{"compound": "AgO", "space_group": "P42/mmc", "method": "r2SCAN", "average Bader volume per Ag atom [Å³]": 17.2, "average Bader volume per O atom [Å³]": 11.8}
{"compound": "trigonal AgBr8Fe2Rb", "space_group": "P-3, No. 147", "method": "HSE06", "highest Fe on-site moment magnitude within atom-centered spheres [μB]": 3.91, "highest Br on-site moment magnitude within atom-centered spheres [μB]": 0.14}
{"compound": "monoclinic C20H8S2", "space_group": "P21/c, No. 14", "method": "r2SCAN+rVV10", "average Bader volume per C atom [Å³]": 10.2, "average Bader volume per H atom [Å³]": 7.0, "average Bader volume per S atom [Å³]": 25.6}
{"compound": "CsUP3O11", "space_group": "P21/c", "method": "r2SCAN", "shear modulus G [GPa]": 18.5, "E [GPa]": 48.1, "ν": 0.30, "volumetric mass density [g/cm3]": 4.22, "bulk modulus −V(∂P/∂V) [GPa]": 38.0, "AU": 1.5}
{"compound": "Na2TlIrCl8", "space_group": "P2/m", "method": "HSE06", "calculated Eg (direct) [eV]": 1.86, "calculated band gap with SOC [eV]": 1.74, "calculated lowest direct bandgap including spin-orbit interaction [eV]": 1.80}
{"compound": "triclinic C16H13NO5", "space_group": "P-1, No. 2", "method": "r2SCAN+rVV10", "E_f [eV atom⁻¹]": -0.16}
{"compound": "C10H18OS4", "space_group": "P21", "method": "HSE06", "calculated energy band gap [eV]": 4.29}
{"compound": "orthorhombic Ag2Si2Y5", "space_group": "Cmce, No. 64", "method": "r2SCAN", "Y 4d PDOS per atom integrated over occupied states": 2.1, "centre of gravity of the occupied Y 4d states with respect to the Fermi energy [eV]": -1.74, "Ag 4d PDOS per atom integrated over occupied states": 9.7, "centre of gravity of the occupied Ag 4d states with respect to the Fermi energy [eV]": -5.16, "Si 3p PDOS per atom integrated over occupied states": 3.2, "centre of gravity of the occupied Si 3p states with respect to the Fermi energy [eV]": -2.43}
{"compound": "monoclinic Ge2SbTe4", "space_group": "C2/m, No. 12", "method": "r2SCAN+rVV10", "abs. cross section per particle volume (small sphere in water, 400–700 nm) [μm²/μm³]": 10, "abs. cross section per particle volume (small sphere in water, 700–1350 nm) [μm²/μm³]": 2.9}
{"compound": "rhombohedral Ba3O9Rh2Ru", "space_group": "R3m, No. 160", "method": "r2SCAN shifted to the HSE06 gap", "calculated onset–gap separation (E_onset − E_gap) [eV]": 0.11, "optical absorption edge at 10 μm⁻¹ (direct transitions only) [eV]": 1.65, "α_direct at λ = 589 nm [per μm]": 17, "ideal PCE at 0.5 μm absorber thickness (direct transitions only) [%]": 29.1}
{"compound": "trigonal Br6CsNpRb", "space_group": "P-31c, No. 163", "method": "HSE06", "calculated Eg (direct) [eV]": 2.95}
{"compound": "triclinic C9H12Cl2N4", "space_group": "P-1, No. 2", "method": "r2SCAN+rVV10", "H–N nearest-neighbor distance [Å]": 1.02, "C–H nearest-neighbor distance [Å]": 1.08, "C–N nearest-neighbor distance [Å]": 1.32, "smallest carbon–carbon separation d_min [Å]": 1.39, "C–Cl nearest-neighbor distance [Å]": 1.74, "H–Cl nearest-neighbor distance [Å]": 2.15}
{"compound": "monoclinic AgAu3Sr2", "space_group": "Cm, No. 8", "method": "r2SCAN", "Ag–Au nearest-neighbor distance [Å]": 2.76, "smallest gold–gold separation d_min [Å]": 2.80, "Sr–Ag nearest-neighbor distance [Å]": 3.27, "Sr–Au nearest-neighbor distance [Å]": 3.27}
{"compound": "triclinic C24H20Cd2Cl2N12O2", "space_group": "P-1, No. 2", "method": "r2SCAN+rVV10", "m*_DOS (electrons) [m_e]": 4.9, "effective density of states in the conduction band at 300 K [per cm³]": 2.8e+20, "energy separation between the two lowest conduction bands [eV]": 0.07, "mh [m_e]": 6.5, "hole DOS mass mdh [m_e]": 7.7, "hole effective density of states (Nv) at 300 K [per cm³]": 5.3e+20}
{"compound": "orthorhombic CsGaK4O4", "space_group": "Pbca, No. 61", "method": "r2SCAN", "energy above the convex hull [meV/atom]": 0.0, "cohesive energy of the solid [eV atom⁻¹]": 3.44, "volumetric mass density [g/cm3]": 3.52}
{"compound": "Sc2MgPd2", "space_group": "Immm", "method": "r2SCAN", "color coordinate L*": 74, "a* value": 4, "b*": 6, "chroma (C*ab)": 7}